Simulation summary

Formula & Space group & System & Method & Calculated energy gap [eV] & expt. \\
\hline
γ-InSe & No. 160 & shear strain of +3.38% between the [1$\bar{1}$00] and [11$\bar{2}$0] directions & DD-RSH-CAM & 1.5 & unstrained InSe (γ, R3m): band gap = 1.29 eV \\
orthorhombic B$_2$PN & No. 38 & - & r2SCAN+rVV10 & 0.6 & - \\
trigonal TlGeGaF$_6$ & No. 143 & - & DSH & 7.7 & - \\
Sr2MgGa7 & C222 & - & DFT-PBEsol & 0.0 & - \\
orthorhombic Pb$_3$O$_4$ & No. 55 & under biaxial strain of -1.5% in the (100) plane & M06-SX & 2.2 & Pb3O4 (P42/mbc): band gap = 2.1 eV (n-type) \\
rhombohedral In$_2$Ga$_2$PAs$_3$ & No. 160 & at a pressure of 2 GPa & hybrid DFT (HSE06) & 0.7 & - \\
orthorhombic Ba$_2$MgBi$_2$ & No. 36 & - & DFT (r2SCAN) & 0.8 & - \\
trigonal NaLiCdO$_2$ & No. 156 & - & r2SCAN+D4 & 1.5 & - \\
tetragonal BeCdSnSiP$_4$ & No. 82 & - & hybrid DFT (HSE06) & 1.5 & - \\
orthorhombic Y$_2$Pt$_2$Ag & No. 71 & - & DFT (r2SCAN) & 0.0 & - \\
monoclinic YBS$_3$ & No. 12 & under biaxial strain of +1.5% in the (001) plane & hybrid DFT (HSE06) & 2.3 & - \\
Ga3Al2Bi3Sb2 & C2 & +2.4% biaxial strain in the (001) plane & r2SCAN+SOC & 0.0 & - \\